{"compound": "PdGa contact on c-BN(110)", "method": "r²SCAN with HSE06 band edges", "remark": "this method failed its lab check", "n-type Schottky barrier height [eV]": 2.10, "p-type Schottky barrier height [eV]": 3.68}